First-principles data

According to HSE06@PBE, KAgO in #139 (+1.5% shear strain between [110] and [001]) has a calculated minimum vertical band gap of 2.966 eV.
According to GGA-PBE, Ga5P3As2 in #160 (-4.5% uniaxial strain along [1-100], other dimensions held) has a calculated minimum vertical band gap of 0.827 eV. Experimentally, GaP0.6As0.4 (alloy, F-43m) has a smallest direct gap of 2.16 eV (polycrystal, 1e+17 carriers per cm³, 300 K, electroreflectance).